Mg2CaCl6, sheet / DFT-HSE06 / valence band maximum below the vacuum level: 9.20 eV
CdZnSSe in P3m1, neutral Cd vacancy (site 1 of 3), 36-atom cell / DFT-PBE (remark: doubtful) / M_tot per cell: 0.238 μB / largest on-site spin moment: 0.048 μB
Ta3SeS3 in Cm, monoclinic / DFT-PBE / ΔHf: -0.87 eV/atom
LaNiSi2 in Cmcm, orthorhombic, (001) facet, 4.1 Å slab / r²SCAN+rVV10 (remark: doubtful: it includes the strain energy of another functional's geometry) / surface energy γ: 1.58 J m-2
InGaSe2 in P63mc, hexagonal / optB88-vdW / directionally averaged hole effective mass (harmonic mean): 0.117 m0
ZrTa7C8 in I4/mmm, tetragonal / DFT-PBEsol / lattice parameter a: 4.472 angstrom / c-axis lattice parameter: 17.84 angstrom
rhombohedral Sb, Bi(Sb), 1/32 substitution / rev-vdW-DF2 / density of states within about 0.4 eV of the Fermi energy: 0.198 states/eV per atom
hexagonal LaCl3 in P63/m, hexagonal, neutral Li(i), supercell size: 24 atoms, chemical potential limit: La-rich / rev-vdW-DF2 (remark: doubtful: it includes the strain energy of another functional's geometry) / E_form: -0.53 eV
K2Na2Pb2PN3 in Fmm2, orthorhombic / PET-MAD-S 1.6 (machine-learned potential) / ΔHf: 0.29 eV/atom
Bi2O2S in I4/mmm, (101) surface, 3.6 Å film / MACE-MPA-0 (machine-learned potential) / surface energy γ: 0.31 J m-2
fluorite-type PtAl2, neutral V(Al), supercell size: 24 atoms, chemical potential limit: Al-rich / DFT-PBEsol (remark: doubtful) / E_form: 2.59 eV
Ga2Al2N3As in Cm, monoclinic, (010) facet, 8.4 Å slab / DFT-PBE / electron affinity χ: 3.93 eV
WCrSe4 in P-6m2, hexagonal, Br(Se) (next to 3 W), 1/16 substitution / rev-vdW-DF2 (remark: doubtful: the moment doesn't fit the electron count, so bands are partly filled on this k-mesh) / M_tot per cell: 0.598 μB / largest on-site spin moment: 0.637 μB
GeTe, isolated sheet / DFT-HSE06 / valence band maximum below the vacuum level: 4.55 eV
CuCo2S4 in I41/amd, tetragonal, Ga(Cu), 1/4 substitution / DFT-r2SCAN / ΔE_sub: -1.02 eV
MoPI in P63mc, hexagonal / DFT-r2SCAN (remark: doubtful: it includes the strain energy of another functional's geometry) / ΔHf: 0.00 eV/atom
TlSe in P63/mmc, (10-10) surface, 17.9 Å film / DFT-PBE / average nearest-neighbor distance: 2.937 angstrom / separation of the film's two opposite outermost atomic planes: 15.07 angstrom / smallest interatomic separation: 2.871 angstrom
SnSi3O8 in Immm, orthorhombic, In(Sn), 1/4 substitution / MACE-MPA-0 (machine-learned potential) / ΔE_sub: 1.21 eV
GeSi3 in C2/m, monoclinic, (001) facet, H-passivated thin film, t = 20.0 Å / DFT-r2SCAN / valence band maximum below the vacuum level: 4.76 eV
BiSbSe2I2 in Pmc21, orthorhombic, isolated sheet, 1-layer slab / HSE06@PBE / electron affinity χ: 4.28 eV
NiSi, (010) slab, about 8 Å thick, with platinum in place of the outermost nickel / DFT-PBE / density of states within about 0.2 eV of the Fermi energy: 0.216 states/eV per atom
hexagonal ZnSe, (11-20) facet, 4.0 Å slab / WC / electron affinity χ: 2.98 eV [measured: ZnSe (F-43m): electron affinity = 4.09 eV (approximate value)]
Al2CO in R3m, (11-20) surface, 6.5 Å film / DFT-PBEsol / valence band maximum below the vacuum level: 5.01 eV
W4S7Te in P3m1, trigonal, Mo(W) (site 4 of 4), 1/12 substitution / PBE+D3(BJ) / lattice parameter a: 3.193 angstrom / c-axis lattice parameter: 24.66 angstrom / average distance from the dopant site to its 6 nearest neighbors: 2.415 angstrom / change in average atomic volume: -0.022 %
Zr3Al in Pm-3m, cubic, (111) facet, 10.1 Å slab / DFT-PBEsol / WF: 4.17 eV
β-ZrSi in Cmcm, orthorhombic, (001) facet, 9.4 Å slab / DFT (LDA) (remark: doubtful: it includes the strain energy of another functional's geometry) / surface energy γ: 2.12 J m-2
Si3CGe2 in P3m1, trigonal / DFT (LDA) (remark: doubtful: it includes the strain energy of another functional's geometry) / ΔHf: 0.32 eV/atom
1T-PtSSe, isolated sheet, thickness of 5 layers / PBE+D3(BJ) (remark: doubtful) / WF: 5.62 eV
MgCdGa4O8 in R3m / DFT-PBEsol / ΔHf: -1.95 eV/atom
Hf3CN2 in P-3m1, Pb substituting for Hf (site 2 of 3), 16.7% Pb / DFT-r2SCAN / lattice parameter a: 3.265 angstrom / c-axis lattice parameter: 17.20 angstrom / average distance from the dopant site to its 6 nearest neighbors: 2.868 angstrom / change in average atomic volume: 11.98 %
SrCd2PSb in P3m1, trigonal / MACE-MPA-0 (machine-learned potential) / bulk modulus B0: 42 GPa
Au4PbGe in I-4m2, tetragonal / SevenNet-l3i5 (machine-learned potential) (remark: doubtful) / average volume per atom: 21.2 Å^3/atom